DFT results

Task: estimate the DFT-PBEsol result for Na3Ag2H5 [C2/m, #12].
Answer: formation energy per atom 0.13 eV per atom